First-principles data

Rh2SbSe8 (P-1); revPBE; DOS near EF (about ±0.4 eV) 0.394 states/eV per atom
ScNbB2 (Pmn2_1), V(Nb)^{×} defect, supercell of 32 atoms; DFT (PBEsol); DOS near EF (about ±0.4 eV) 0.584 states/eV per atom
Nb2CN (P3m1); SCAN; DOS near EF (about ±0.4 eV) 0.384 states/eV per atom
TiMoN2 (C2/m), neutral N vacancy (next to 2 Mo and 4 Ti), 32-atom cell; DFT (PBEsol); DOS near EF (about ±0.4 eV) 0.410 states/eV per atom
NbWS3Se (P3m1); DFT (r2SCAN) (remark: doubtful); DOS near EF (about ±0.4 eV) 0.378 states/eV per atom
CoIrSi2 (Pmn21); DFT (PBEsol); DOS near EF (about ±0.4 eV) 0.417 states/eV per atom; mixing enthalpy with respect to Pnma IrSi and Pnma CoSi 15.78 meV atom⁻¹
Ge6SiC3 (Cm); DFT-LDA; DOS near EF (about ±0.4 eV) 0.081 states/eV per atom; mixing enthalpy with respect to Cm Ge3Si2 and Cm Ge3C2 -10.68 meV atom⁻¹
LiPtF6 (R-3); DFT (PBE); DOS near EF (about ±0.4 eV) 0.601 states/eV per atom
full-Heusler TiFe2Sn; DFT (PBEsol); DOS near EF (about ±0.4 eV) 0.413 states/eV per atom
CaAg (Cmcm); r²SCAN+D3(BJ); DOS near EF (about ±0.4 eV) 0.523 states/eV per atom
fluorite-type CoSi2 (Fm-3m); DFT (PBE) (remark: doubtful); DOS near EF (about ±0.4 eV) 0.381 states/eV per atom
TiN (titanium mononitride) (P6_3/mmc); DFT-LDA; DOS near EF (about ±0.4 eV) 0.368 states/eV per atom
SnReS4 (P-6m2); DFT (PBE); DOS near EF (about ±0.4 eV) 0.344 states/eV per atom
Hf3AlN (Cmcm); DFT (PBE); DOS near EF (about ±0.4 eV) 0.481 states/eV per atom
PbTa3C2Ge2 (Cmm2); SCAN (remark: doubtful: the average over energy may be far from the value at the Fermi level itself, and can even change the other way); DOS near EF (about ±0.4 eV) 0.519 states/eV per atom
Ag5Hg (P3m1), Au(Ag) defect (site 6 of 10), 2.5% Au-doped; DFT (PBE); DOS near EF (about ±0.4 eV) 0.243 states/eV per atom